Calculated properties

crystal & symmetry & case & functional & distance between In and its nearest neighbor O in the +1 charge state [Å] & off-centre displacement of the In atom at charge +1 [Å] & distance between In and its nearest neighbor O in the -1 charge state [Å] & off-centre displacement of the In atom at charge -1 [Å] & distance between In and its nearest neighbor O in the -2 charge state [Å] & off-centre displacement of the In atom at charge -2 [Å] \\
\hline
ferroelectric LiNbO3 & R3c & In on Nb's site & DD-RSH-CAM & 2.01 & 0.61 & 2.07 & 0.17 & 2.08 & 0.07 \\